{"compound": "tetragonal NbHfCN", "space_group": "I-4m2, tetragonal", "method": "DFT (r2SCAN)", "formation enthalpy [eV/atom]": -1.27}
{"compound": "rhombohedral As3AlN4", "space_group": "R3m, rhombohedral", "method": "hybrid DFT (HSE06)", "formation enthalpy [eV/atom]": 0.28}
{"compound": "trigonal MoSi5C6", "space_group": "P3m1, trigonal", "method": "DFT (r2SCAN)", "formation enthalpy [eV/atom]": -0.15}
{"compound": "rhombohedral CsAg2RhF6", "space_group": "R-3, rhombohedral", "method": "DFT (PBEsol)", "formation enthalpy [eV/atom]": -1.53}